Computed values

When Ti substituting for La (Ti(La)) in rhombohedral lanthanum aluminium oxide in R-3c, #167 is calculated with DFT (r2SCAN), the nearest-neighbour Ti–O distance, charge state +1 is 1.87 Å, the off-center displacement of Ti (charge state +1) is 0.88 Å, the nearest-neighbour Ti–O distance, charge state 0 is 2.04 Å, the off-center displacement of Ti (charge state 0) is 0.83 Å, the nearest-neighbour Ti–O distance, charge state -1 is 2.16 Å and the off-center displacement of Ti (charge state -1) is 0.74 Å.